- Cd3Hg4S3Se4 (R3m): MACE-MPA-0 (machine-learned potential) enthalpy of formation -0.2 eV/atom
- monoclinic In₂Ga₂SSe₅ (Cm, #8): PET-MAD-S 1.6+D3(BJ) (machine-learned potential) enthalpy of formation -0.6 eV/atom
- SnHf2S2Se4 (P3m1): r²SCAN+rVV10 enthalpy of formation -1.3 eV/atom
- tetragonal SrLaRu₂Ge₂ (P4mm, #99): OFR2 enthalpy of formation -0.6 eV/atom
- TlCuTiSe3 (P21/m): HSE06 enthalpy of formation -0.9 eV/atom
- RuCo7 (P-6m2): BEEF-vdW (remark: doubtful: it includes the strain energy of another functional's geometry) enthalpy of formation 0.1 eV/atom
- Co4AgFe (Pmm2): LAK (remark: doubtful: it includes the strain energy of another functional's geometry) enthalpy of formation 0.2 eV/atom
- tetragonal La₂Zn₅Al₃ (P4̄m2, #115): PBEsol enthalpy of formation -0.4 eV/atom
- trigonal Co₃Ni₅Al₄ (P3m1, #156): r2SCAN enthalpy of formation -0.4 eV/atom
- hexagonal La₂PtP₂ (P6₃/mmc, #194): HSE06 (remark: doubtful: it includes the strain energy of another functional's geometry) enthalpy of formation -1.7 eV/atom
- MnFe5Al4 (P4/mmm): LDA (remark: doubtful: it includes the strain energy of another functional's geometry) enthalpy of formation -0.3 eV/atom
- tetragonal CrCo₄ (I4/m, #87): rMS-RPBEl (remark: doubtful: it includes the strain energy of another functional's geometry) enthalpy of formation 0.1 eV/atom
- trigonal CaTiN₂ (P3m1, #156): HSE06 (remark: doubtful: it includes the strain energy of another functional's geometry) enthalpy of formation -1.2 eV/atom
- orthorhombic Ca₄ZnTe₄S (Immm, #71): LDA (remark: doubtful: it includes the strain energy of another functional's geometry) enthalpy of formation -1.5 eV/atom
- chalcopyrite magnesium germanium arsenide: PBEsol enthalpy of formation -0.2 eV/atom
- Rb2LiCrI6 (P-3m1): MS1 (remark: doubtful: it includes the strain energy of another functional's geometry) enthalpy of formation -1.2 eV/atom
- tetragonal ReNi₄ (I4/m, #87): r²SCAN+rVV10 enthalpy of formation 0.0 eV/atom
- cubic Mg₃Cu₃Sb₄ (P4̄3m, #215): PET-OMat-S (machine-learned potential) enthalpy of formation 0.0 eV/atom
- monoclinic SrGaP₂O₈ (C2/m, #12): AM05 (remark: doubtful: it includes the strain energy of another functional's geometry) enthalpy of formation -2.2 eV/atom
- rhombohedral rubidium hexafluoroiridate(V) (R3̄m, #166): r2SCAN enthalpy of formation -2.1 eV/atom
- orthorhombic Fe₂MnNi₅ (Pmmm, #47): SevenNet-0 (machine-learned potential) enthalpy of formation 0.0 eV/atom
- monoclinic HfVSeTe₃ (Pm, #6): r2SCAN (remark: doubtful: it includes the strain energy of another functional's geometry) enthalpy of formation -0.8 eV/atom
- BeAg2GeSe4 (Ama2): r²SCAN-L (remark: doubtful: it includes the strain energy of another functional's geometry) enthalpy of formation -0.3 eV/atom
- orthorhombic gallium(III) arsenide (Cmcm, #63): OFR2 (remark: doubtful: it includes the strain energy of another functional's geometry) enthalpy of formation 0.0 eV/atom; vs measured: GaAs (F-43m): formation enthalpy -17 kcal/mol (298 K)